Calculated properties

WC [P-6m2], W-site Mg, element-rich limits at μi = μi(pure element) or where a vacancy formation energy reaches zero, other compounds neglected | RPBE on r2SCAN geometries (remark: not checked against measurements; may not be converged with the cell's size) | solution energy of Mg under W-rich conditions, relative to bulk Mg: 3.94 eV | solution energy of Mg under C-rich conditions, relative to bulk Mg: 3.54 eV
amorphous Si36F8O68 representing fluorosilicate glass (SiOF) with 7 at.% F, one NH3 molecule, energetically preferred site in one glass model, centered 2.38 Å from the nearest atom of the unperturbed network, closest approach N–Si at 1.99 Å | PBE0-D3(BJ) on r2SCAN+rVV10 geometries (remark: not checked against measurements; the glass is a bond-switching model) | incorporation energy relative to the isolated gas species (negative if bound): -0.64 eV